Calculated properties

Task: estimate the HSE06 hybrid DFT result for AlCo4Mn2Sn (C2/m, monoclinic).
Answer: electronic density of states near the Fermi level (within about 0.4 eV) 0.441 states/eV per atom, DOS spin polarization near E_F -46.00 % and largest single-site spin moment (m_max) 3.986 μB

Task: estimate the TM result for a neutral vacant Sr site (Va_Sr) in Ga2Pt3Sr (P6/mmm, hexagonal) (calculated in a cell of 36 atoms).
Answer: electronic density of states near the Fermi level (within about 0.4 eV) 0.312 states/eV per atom

Task: estimate the DFT-LDA result for a W substitutional on Ti (W_Ti) in Co3CuTaTi (R3m, rhombohedral) (sublattice concentration 1/4).
Answer: electronic density of states near the Fermi level (within about 0.4 eV) 1.320 states/eV per atom

Q: What does DFT (PBEsol) give for Sn substituting for Al in W6IrAl (Pm-3) (1 in 4)?
A: The electronic density of states near the Fermi level (within about 0.4 eV) is 0.730 states/eV per atom.

Task: estimate the r2SCAN meta-GGA result for Nb substituting for Mo (site 1 of 4) in Mo3RuN4 (P-6m2) (16.7% Nb) (remark: doubtful: a reported test of magnetic order or of stability may not show what is said of it).
Answer: electronic density of states near the Fermi level (within about 0.4 eV) 0.496 states/eV per atom

Q: What does DFT-LDA give for Tl substituting for In in Zr2InSn (P4/mmm) (1 in 8)?
A: The electronic density of states near the Fermi level (within about 0.4 eV) is 0.588 states/eV per atom.

Task: estimate the HLE17 result for a neutral vacant Si site (Va_Si) (4-fold site) in Au4Ba2MgSi3 (P-4m2, tetragonal) (calculated in a cell of 40 atoms).
Answer: electronic density of states near the Fermi level (within about 0.4 eV) 0.440 states/eV per atom

Task: estimate the HSE06 hybrid DFT result for a N substitutional on O (N_O) in LuMoO6Ra2 (I4/mmm, tetragonal) (sublattice concentration 1/18).
Answer: electronic density of states near the Fermi level (within about 0.4 eV) 0.297 states/eV per atom

Q: What does HLE17 give for neutral H in an interstitial position (H_i) in Al2NSc6 (Fm-3m, cubic) (calculated in a cell of 36 atoms)?
A: The electronic density of states near the Fermi level (within about 0.4 eV) is 0.912 states/eV per atom.

Q: What does DFT (PBEsol) give for C2Cr3 (R-3c, rhombohedral)?
A: The electronic density of states near the Fermi level (within about 0.4 eV) is 1.043 states/eV per atom.

Q: What does DFT-LDA give for Ga substituting for Si (next to 3 C) in Ge2SiC (Pm) (1 in 6)?
A: The electronic density of states near the Fermi level (within about 0.4 eV) is 0.083 states/eV per atom.

Q: What does DFT (PBEsol) give for a neutral vacant Sc site (Va_Sc) (4-fold site) in MgSc4Se8Y (R3m, rhombohedral) (calculated in a cell of 28 atoms)?
A: The electronic density of states near the Fermi level (within about 0.4 eV) is 0.320 states/eV per atom.

Q: What does rev-vdW-DF2 give for a neutral Al-on-Ag antisite in AgCu2Al2 (P4/mbm) (40-atom cell)?
A: The electronic density of states near the Fermi level (within about 0.4 eV) is 0.294 states/eV per atom.

Task: estimate the r2SCAN meta-GGA result for kotulskite (PdTe) (P63/mmc).
Answer: electronic density of states near the Fermi level (within about 0.4 eV) 0.505 states/eV per atom

Task: estimate the DFT (PBEsol) result for Co substituting for Pd in PdSn5 (Fmmm) (1 in 4).
Answer: electronic density of states near the Fermi level (within about 0.4 eV) 0.493 states/eV per atom

Task: estimate the r²SCAN+D3(BJ) result for a Sb substitutional on Te (Sb_Te) (site 2 of 3) in ordered TiPtSe2.5Te1.5 (P3m1, trigonal) (sublattice concentration 1/9).
Answer: electronic density of states near the Fermi level (within about 0.4 eV) 0.426 states/eV per atom, DOS spin polarization near E_F 12.52 %, cell spin magnetic moment 0.480 μB and largest single-site spin moment (m_max) 0.176 μB

Task: estimate the HSE06 hybrid DFT result for a neutral vacant Sc site (Va_Sc) (site 1 of 2) in N5Sc4Ti (I4/mmm, tetragonal) (calculated in a cell of 50 atoms).
Answer: electronic density of states near the Fermi level (within about 0.4 eV) 0.066 states/eV per atom

Task: estimate the DFT (PBEsol) result for a neutral vacant Mo site (Va_Mo) in Mo2Ta3W4 (P-3m1, trigonal) (calculated in a cell of 36 atoms).
Answer: electronic density of states near the Fermi level (within about 0.4 eV) 0.629 states/eV per atom

Task: estimate the HSE06 hybrid DFT result for a Cu substitutional on Mn (Cu_Mn) in Mn4MoTi (F-43m, cubic) (sublattice concentration 1/16).
Answer: electronic density of states near the Fermi level (within about 0.4 eV) 0.773 states/eV per atom

Task: estimate the r2SCAN meta-GGA result for Co2Cu5 (Immm, orthorhombic).
Answer: electronic density of states near the Fermi level (within about 0.4 eV) 0.595 states/eV per atom, DOS spin polarization near E_F -53.01 % and largest single-site spin moment (m_max) 1.941 μB

Task: estimate the rev-vdW-DF2 result for BiO12Sc6 (R-3, rhombohedral).
Answer: electronic density of states near the Fermi level (within about 0.4 eV) 0.576 states/eV per atom

Task: estimate the rev-vdW-DF2 result for CoTa2V3 (R-3m, rhombohedral).
Answer: electronic density of states near the Fermi level (within about 0.4 eV) 1.110 states/eV per atom

Q: What does r2SCAN meta-GGA give for a Fe substitutional on Cu (Fe_Cu) in Al4CuTi (I4/mmm, tetragonal) (sublattice concentration 1/4)?
A: The electronic density of states near the Fermi level (within about 0.4 eV) is 0.706 states/eV per atom, the DOS spin polarization near E_F is -4.27 %, the cell spin magnetic moment is 2.586 μB and the largest single-site spin moment (m_max) is 2.526 μB.

Task: estimate the r2SCAN meta-GGA result for LiRaAgAs2 (F222).
Answer: electronic density of states near the Fermi level (within about 0.4 eV) 0.167 states/eV per atom, Voigt–Reuss–Hill shear modulus 33.42 GPa, polycrystalline Young's modulus (Hill) 82.32 GPa, polycrystalline Poisson's ratio ν (Hill average) 0.232, longitudinal wave speed c_L in a polycrystal 3.732 km/s and polycrystalline transverse sound velocity 2.206 km/s

Q: What does r²SCAN+SOC give for La2Pd4As3Te (P-4m2)?
A: The electronic density of states near the Fermi level (within about 0.4 eV) is 0.455 states/eV per atom.

Q: What does r2SCAN meta-GGA give for Sb substituting for Si in Ir2Ni4GaSi (P-4m2) (1 in 4)?
A: The electronic density of states near the Fermi level (within about 0.4 eV) is 0.758 states/eV per atom, the DOS spin polarization near E_F is -48.76 %, the cell spin magnetic moment is 9.747 μB and the largest single-site spin moment (m_max) is 0.767 μB.

Task: estimate the HSE06 hybrid DFT result for a neutral vacant Be site (Va_Be) (11-fold site) in BBe4 (P4/nmm, tetragonal) (calculated in a cell of 40 atoms).
Answer: electronic density of states near the Fermi level (within about 0.4 eV) 0.094 states/eV per atom

Task: estimate the WC result for Zr substituting for Nb in L12 NbRu3 (Pm-3m) (11.1% Zr).
Answer: electronic density of states near the Fermi level (within about 0.4 eV) 1.142 states/eV per atom

Task: estimate the r2SCAN meta-GGA result for Al substituting for Ga in Mg5Ga2 (C2/c) (1 in 8).
Answer: electronic density of states near the Fermi level (within about 0.4 eV) 0.309 states/eV per atom

Task: estimate the DFT (PBEsol) result for Y2Pt3CuGe4 (P-4m2).
Answer: electronic density of states near the Fermi level (within about 0.4 eV) 0.427 states/eV per atom

Task: estimate the r2SCAN meta-GGA result for a Mn substitutional on Rh (Mn_Rh) in Co2FeRh (I-4m2, tetragonal) (sublattice concentration 1/8).
Answer: electronic density of states near the Fermi level (within about 0.4 eV) 0.773 states/eV per atom, DOS spin polarization near E_F -59.77 %, cell spin magnetic moment 63.68 μB and largest single-site spin moment (m_max) 3.622 μB

Task: estimate the r2SCAN meta-GGA result for a neutral vacant O site (Va_O) (site 3 of 3) in O5SrTiV (C2/c, monoclinic) (calculated in a cell of 32 atoms).
Answer: electronic density of states near the Fermi level (within about 0.4 eV) 0.167 states/eV per atom, DOS spin polarization near E_F 86.21 % and cell spin magnetic moment 6 μB